DFT results

Task: estimate the LAK on r2SCAN geometries result for a Ga atom (bonded to 5 O; 2.42 Å from the defect) at interstitial H (charge -1; as a hydroxyl; nearest metals Ga at 2.4 Å, Ga at 2.5 Å, In at 2.5 Å, Ga at 3.3 Å and Ga at 3.5 Å) in amorphous multicomponent oxide with In, Ga and Zn cations in a mole ratio of 1:4:1 (remark: such values missed their lab check; a learned potential made the glass; the structure isn't a minimum in HSE06; metals trap two of the electrons, and in HSE06 such forms are almost never as stable as charge +1; includes a lasting rearrangement of the glass).
Answer: gallium-71 quadrupolar coupling C_Q -10.3 MHz

Q: What does HSE06 on r2SCAN geometries give for a Ga atom (bonded to 5 O; 3.39 Å from the defect) at an O vacancy holding one H (charge -1; as H on metal; the missing O was bonded to 1 In and 3 Ga; nearest metals Ga at 1.4 Å, Ga at 2.0 Å, Ga at 2.3 Å, In at 3.1 Å and Ga at 3.3 Å) in amorphous In-Ga mixed oxide with a molar In-to-Ga ratio of 1:2 (remark: such values missed their lab check; a learned potential made the glass; metals trap two of the electrons, and in HSE06 such forms are almost never as stable as charge +1)?
A: The gallium-71 quadrupolar coupling C_Q is 18.3 MHz.

Task: estimate the HSE06 on r2SCAN geometries result for a Ga atom (bonded to 4 O; 3.88 Å from the defect) at interstitial H (charge -1; as a hydroxyl; nearest metals Ga at 2.4 Å, Ga at 2.5 Å, Ga at 2.7 Å, Ga at 2.9 Å and Ga at 3.2 Å) in amorphous Ga2O3 (remark: such values missed their lab check; a learned potential made the glass; metals trap two of the electrons; includes a lasting rearrangement of the glass).
Answer: gallium-71 quadrupolar coupling C_Q 15.9 MHz

Task: estimate the HSE06 on r2SCAN geometries result for a Ga atom (bonded to 5 O; 2.42 Å from the defect) at interstitial H (charge -1; as a hydroxyl; nearest metals Ga at 2.4 Å, Ga at 2.6 Å, Ga at 2.7 Å, Zn at 3.0 Å and Ga at 3.2 Å) in amorphous Ga-Zn mixed oxide with a molar Ga-to-Zn ratio of 5:1 (remark: such values missed their lab check; a learned potential made the glass; metals trap two of the electrons).
Answer: gallium-71 quadrupolar coupling C_Q -21.9 MHz

Q: What does LAK on r2SCAN geometries give for a Ga atom (bonded to 4 O; 3.65 Å from the defect) at an O vacancy (charge 0; the missing O was bonded to 2 Ga and 1 Zn; nearest metals Zn at 1.5 Å, Ga at 1.6 Å, Ga at 1.8 Å, Ga at 3.1 Å and Ga at 3.3 Å) in amorphous Ga-Zn mixed oxide with a molar Ga-to-Zn ratio of 2:1 (remark: such values missed their lab check; a learned potential made the glass)?
A: The gallium-71 quadrupolar coupling C_Q is 15.3 MHz.